DFT results

Zr2Ti2CrN5 [R3m], neutral vacant zirconium site (Va_Zr) (site 2 of 2), 40-atom cell; DFT-PBEsol (remark: doubtful); net spin magnetic moment per cell: 8.386 μ_B
CdAlAsSe [R3m], substitutional tin on the aluminum site (Sn_Al), 1 in 7; vdW-DF-cx (remark: doubtful: it includes the strain energy of another functional's geometry); substitution energy E_sub: 1.67 eV
Cs2NiH4(100) surface [I4/mmm], 12.2 Å film; MS0; electron affinity (EA): 1.44 eV
ScZr3N [Pm-3m], neutral vacant zirconium site (Va_Zr), 35-atom cell, from the pure elements; DFT (LDA) (remark: doubtful: it includes the strain energy of another functional's geometry); E_f: 3.61 eV
MgSnFeF6(100) surface [C2], 5.3 Å film; HSE12s; largest local magnetic moment (spin contribution): 3.544 μ_B
Ni7Sn8 [P2/m], neutral vacant tin site (Va_Sn) (next to 5 Ni and 1 Sn), 30-atom cell, Ni-rich; PET-OMat-S (machine-learned potential); E_f: 1.32 eV
TaSn3S4Se4 [Pm], nanosheet, 2 layers; DFT (LDA); work function φ: 5.75 eV
Zr4Co7Ge6 [Im-3m], substitutional iron on the germanium site (Fe_Ge), 1 in 12; PET-OMat-S (machine-learned potential); substitution energy E_sub: 1.94 eV
Pd2Au2Cu [C2/m]; TPSS (remark: doubtful: the average over energy may be far from the value at the Fermi level itself, and can even change the other way); average DOS within approximately ±0.4 eV of the Fermi level: 0.512 states/eV per atom
MgAlNO [Pca2_1], substitutional copper on the magnesium site (Cu_Mg), 1 in 8; DFT (r2SCAN); theoretical energy separation between the highest filled and lowest empty states: 0.698 eV
TaO2 [I4_1/a], substitutional vanadium on the tantalum site, 1 in 8; hybrid DFT (HSE06) (remark: doubtful: it includes the strain energy of another functional's geometry); substitution energy E_sub: -1.07 eV
Co3Ag2Al(100) surface [C2/m], 12.2 Å film; SOGGA; magnetization M: 0.78 μ_B/atom